dissociative electron ionisation of an isolated NiO<sub>2</sub> molecule giving neutral NiO, O⁺ and 2 outgoing electrons
functional: CCSD(T)//ωB97X-D3(BJ)
remark: not checked against measurements; a ground state's spin is unsure
thermochemical onset at 0 K: 16.16 eV

dissociative electron attachment to gas-phase NbCl<sub>5</sub>(PH<sub>3</sub>) producing NbCl<sub>5</sub>⁻ and PH<sub>3</sub>
functional: r2SCAN-D4//ωB97X-D3(BJ)
remark: not checked against measurements
thermochemical onset at 0 K: -2.43 eV

gas-phase dissociative electron attachment e⁻ + ZrCpBr → ZrCp⁻ + Br
functional: CCSD(T)//ωB97X-D3(BJ)
remark: not checked against measurements
thermochemical onset at 0 K: 4.15 eV

gas-phase dissociative ionization e⁻ + S(OMe)2 → S(OMe) + OCH3⁺ (rearranged) + 2 e⁻
functional: CCSD(T)//ωB97X-D3(BJ)
remark: not checked against measurements
thermochemical onset at 0 K: 9.90 eV

gas-phase dissociative electron attachment e⁻ + Zr(NEtMe) → Zr + NEtMe⁻
functional: r2SCAN-D4//ωB97X-D3(BJ)
remark: not checked against measurements; a ground state's spin is unsure; an atom's spin-orbit lowering may be too small
thermochemical onset at 0 K: 2.88 eV

dissociative electron ionisation of an isolated ZrF<sub>4</sub>(AsH<sub>3</sub>) molecule into ZrF<sub>3</sub>(AsH<sub>3</sub>)⁺, atomic fluorine and 2 outgoing electrons
functional: r2SCAN-D4//ωB97X-D3(BJ)
remark: not checked against measurements
thermochemical onset at 0 K: 12.95 eV

gas-phase negative ion formation via e⁻ + TaHCl<sub>3</sub> → TaHCl<sub>2</sub>⁻ + Cl
functional: B2GP-PLYP-D3(BJ)//ωB97X-D3(BJ)
remark: not checked against measurements; a ground state's spin is unsure
thermochemical onset at 0 K: 3.63 eV

dissociative electron ionisation of an isolated CHFBr molecule into CHBr⁺, atomic fluorine and 2 outgoing electrons
functional: ωB97M-V//ωB97X-D3(BJ)
remark: not checked against measurements
thermochemical onset at 0 K: 13.81 eV

the gas-phase dissociative ionization e⁻ + Pt(CO)3 → Pt(CO)2⁺ + CO + 2 e⁻
functional: r2SCAN-D4//ωB97X-D3(BJ)
remark: not checked against measurements
thermochemical onset at 0 K: 10.53 eV

the gas-phase dissociative ionization e⁻ + i-C3F7 → CF3CCF3 + F⁺ + 2 e⁻, parent molecule: heptafluoroisopropyl radical
functional: ωB97M-V//ωB97X-D3(BJ)
remark: not checked against measurements
thermochemical onset at 0 K: 22.62 eV

gas-phase dissociative ionization e⁻ + SnCp → Sn + Cp⁺ + 2 e⁻
functional: CCSD(T)//ωB97X-D3(BJ)
remark: not checked against measurements; an atom's spin-orbit lowering may be too small
thermochemical onset at 0 K: 10.78 eV

gas-phase dissociative electron attachment e⁻ + InMe(hfac) → In(hfac)⁻ + CH3, hfac: hexafluoroacetylacetonato
functional: r2SCAN-D4//ωB97X-D3(BJ)
remark: not checked against measurements
thermochemical onset at 0 K: -1.06 eV

the gas-phase dissociative ionization e⁻ + SeCl(NEtMe) → SeCl + NEtMe⁺ (rearranged) + 2 e⁻
functional: PBE0-D3(BJ)//ωB97X-D3(BJ)
remark: not checked against measurements
thermochemical onset at 0 K: 7.54 eV

gas-phase dissociative ionization e⁻ + Ni(OH)(Me-amd) → Ni(OH)⁺ + Me-amd + 2 e⁻, Me-amd: N,N'-dimethylacetamidinato
functional: B2GP-PLYP-D3(BJ)//ωB97X-D3(BJ)
remark: not checked against measurements
thermochemical onset at 0 K: 12.26 eV

gas-phase dissociative ionization e⁻ + GaMe(NH2) → GaMe + NH2⁺ + 2 e⁻
functional: CCSD(T)//ωB97X-D3(BJ)
remark: not checked against measurements
thermochemical onset at 0 K: 13.23 eV

the gas-phase dissociative electron attachment e⁻ + GeClI → GeI⁻ + Cl
functional: PBE0-D3(BJ)//ωB97X-D3(BJ)
remark: not checked against measurements
thermochemical onset at 0 K: 2.42 eV